Computed values

AM05 run on monoclinic CsVAs2Te7 (100) in C2, No. 5, t_film = 15.9 Å finished: magnetic moment = 0.12 μB per atom
DFT-PBEsol run on L10 PdNi finished: magnetic moment = 0.54 μB per atom